Calculated properties

Calculations on CsNO₃ in Pnma with r²SCAN+rVV10 yield a bulk modulus of 25 GPa. Measurements on CsNO3 (P31) find a bulk modulus of 19.2 GPa. With r²SCAN, we obtain for Au₂Cd₃ in P3̄m1 a bulk modulus of 85 GPa. Calculations on BeCd₂Te₃ in Cc with r²SCAN+rVV10 yield a bulk modulus of 48 GPa. Calculations on zeta-O₅V₂ with r²SCAN+U yield a bulk modulus of 64 GPa. Experiment gives O5V2 (Pmmn) a bulk modulus of 50 GPa. Calculations on Fe₃Nb₃Si₂ in R3̄m with r²SCAN yield a bulk modulus of 191 GPa. Calculations on AuIn₂KS₃Se in P3m1 with r²SCAN+rVV10 yield a bulk modulus of 56 GPa. With r²SCAN+U, we obtain for KMnSiO2F4 in P-1 a bulk modulus of 28 GPa. Calculations on O₄Ti₃ in I4/mmm with r²SCAN yield a bulk modulus of 233 GPa. Calculations on BaGeRu₂Sc₃ in I4/mmm with r²SCAN yield a bulk modulus of 26 GPa. Calculations on Bi₂S₃Sb₂ in R3̄m with r²SCAN+rVV10 yield a bulk modulus of 36 GPa. Calculations on C₂In₂Ta₃ in P6₃/mmc with r²SCAN yield a bulk modulus of 173 GPa. Calculations on Y2Pd in Pnma with r²SCAN yield a bulk modulus of 64 GPa. With r²SCAN, we obtain for Nb₄O₁₃Tl₄ in F4̄3m a bulk modulus of 143 GPa. With r²SCAN+rVV10, we obtain for Te₃Y₂ in Fddd a bulk modulus of 35 GPa. With r²SCAN, we obtain for RuTe₂Ti₆ in P6̄2m a bulk modulus of 130 GPa. With r²SCAN, we obtain for NdRuGeF in P4/nmm a bulk modulus of 111 GPa. Calculations on CdSnAs2 in P2/m with r²SCAN+rVV10 yield a bulk modulus of 28 GPa. Calculations on In₈Sb₁₆Sn₄TcZn₃ in P4̄m2 with r²SCAN+rVV10 yield a bulk modulus of 48 GPa. With r²SCAN, we obtain for CsCl-type RuSi in Pm-3m a bulk modulus of 281 GPa. With r²SCAN, we obtain for Ba3MgTiWO9 in P63mc a bulk modulus of 120 GPa. Calculations on Cu₃La₂O₂ in P3̄m1 with r²SCAN yield a bulk modulus of 91 GPa. Calculations on Pd₇Tl in P4/mmm with r²SCAN yield a bulk modulus of 166 GPa. With r²SCAN+rVV10, we obtain for TlCl3 in R-3c a bulk modulus of 31 GPa. Calculations on Ir₃Sn₂Y in P6mm with r²SCAN yield a bulk modulus of 149 GPa. Calculations on S₂Si in C2/c with r²SCAN+rVV10 yield a bulk modulus of 18 GPa. Calculations on ordered CsFeSn₀.₁₂₅Si₁.₈₇₅O₆ in P1 with r²SCAN+U yield a bulk modulus of 36 GPa. Calculations on Cs₂S₉Sc₆ in P3̄1m with r²SCAN+rVV10 yield a bulk modulus of 43 GPa. Calculations on FeMn₂NaO₆ in Pnma with r²SCAN+U yield a bulk modulus of 151 GPa. With r²SCAN, we obtain for F₁₀Sb₆Th₇ in P6̄ a bulk modulus of 68 GPa. Calculations on AlCaCrO₄ in P2₁/m with r²SCAN yield a bulk modulus of 163 GPa. Calculations on BeHfTe in P3̄m1 with r²SCAN+rVV10 yield a bulk modulus of 53 GPa. Calculations on BaGa₃LiN₄ in P4₂/m with r²SCAN+rVV10 yield a bulk modulus of 129 GPa.